Calculated properties

Crystal & Symmetry & Case & measured & Functional & Remark & Result \\
\hline
trigonal tantalum niobium hafnium carbide Ta$_{3}$NbHf$_{2}$C$_{6}$ & P3m1, No. 156 & - & - & HISS & - & volume 11.4 Å^3/atom \\
rhombohedral Ga$_{7}$As$_{6}$Sb & R3m, No. 160 & in the In$_{7}$As$_{6}$Sb lattice & - & DFT-LDA & - & calculated bandgap energy 0.00 eV \\
triclinic CdZn$_{3}$Be$_{2}$Se$_{4}$Te$_{2}$ & P1, No. 1 & - & - & DFT (PBEsol) & doubtful & hole effective mass m$_{h}$* harmonically averaged over directions 0.267 m₀ \\
1T-hafnium disulfide & - & pressurized to 1 GPa & HfS2 (P-3m1) at ambient pressure: band gap 1.9 eV & GW (G0W0@r2SCAN) & - & calculated bandgap energy 2.02 eV \\